Mg2PtGe2 (space group C2/m) by r2SCAN → wavelength of the reflectance dip 740 nm, reflectivity at the dip wavelength 48 %
Gd<sub>2</sub>CI (space group #194) by r2SCAN → wavelength of the reflectance dip 670 nm, reflectivity at the dip wavelength 24 %
Sc<sub>4</sub>Ru<sub>2</sub>RhGa (space group #166) by r2SCAN → wavelength of the reflectance dip 460 nm, reflectivity at the dip wavelength 38 %
Sc<sub>4</sub>Au<sub>2</sub>O (space group #139) by r2SCAN → wavelength of the reflectance dip 630 nm, reflectivity at the dip wavelength 42 %